First-principles data

formula & space group & theory & result \\
\hline
hexagonal Cr$_3$SiTa$_2$ & P6$_3$/mmc & r²SCAN & mean Bader charge (Ta) 0.77 e; mean Bader charge (Cr) -0.14 e; mean Bader charge (Si) -1.13 e \\
tetragonal AgF$_6$FeNa & P4$_2$nm & r2SCAN+U & magnetisation 0.39 T \\
BaSrAgSn & F-43m & r²SCAN & states at the Fermi level 0.69 per eV per atom \\
CsLiHfF6 & P-31c & r²SCAN & volume 18.5 Å³ per atom \\
RuSbP & P21/c & r²SCAN & electrons per atom (filled shells, P 3p) 3.4; band centre from the Fermi level (filled shells, P 3p) -3.67 eV \\
orthorhombic Al$_5$BaNi$_2$ & Immm & r²SCAN & bulk modulus 74 GPa \\
tetragonal Au$_3$CuSn$_4$Sr$_2$ & P$\bar{4}$m2 & r²SCAN & absorption of a small sphere in water (400 to 700 nm) 20 μm²/μm³; absorption of a small sphere in water (700 to 1350 nm) 7.0 μm²/μm³ \\
monoclinic C$_2$H$_{10}$As$_2$N$_2$O$_4$ & C2/c & r2SCAN+rVV10 & electron mass (at 5° from the normal to the bc plane) 0.91 m_e; electron mass (along b) 1.6 m_e; electron mass (at 5° from c) 5.0 m_e \\
monoclinic N$_6$Na$_3$Np$_2$Pa & C2/m & r²SCAN & sizes of spin moments (with spin-orbit coupling, Np) 1.61 μB; net spin moment (with spin-orbit coupling) 3.70 μB per formula unit \\
orthorhombic Ga$_4$HfSc & Immm & r²SCAN & interband ε2 (0.5 eV) 50; interband ε2 (0.75 eV) 36; interband ε2 (1 eV) 28; interband ε2 (1.25 eV) 26; interband ε2 (1.5 eV) 26; interband ε2 (2 eV) 21 \\
Sc(O2)(PO4) & P21/c & r²SCAN & energy above hull 119 meV/atom; cohesive energy 5.32 eV/atom; density 2.11 g/cm³ \\
tetragonal Ag$_2$CsEuTe$_4$ & P4mm & r2SCAN+rVV10 & states at the Fermi level 0.41 per eV per atom \\